1. KLuTe2 (R-3m): DFT-PBEsol Debye temperature from elastic wave velocities 187.4 K